Task: estimate the r²SCAN+rVV10 shifted to the HSE06 gap result for C26H24MnN6O2S2 (#2).
Answer: refractive index n at 38° from [010] (λ = 589 nm) 1.60, n(589 nm) at 49° from c 1.84 and real part of the refractive index at 589 nm with the electric field 26° off the a axis 1.98

Q: What does r2SCAN meta-GGA give for Ca3RhGa3Ge2 (#189)?
A: The spectral position of the reflectivity minimum is 390 nm and the reflectivity at the bottom of the spectral dip is 44 %.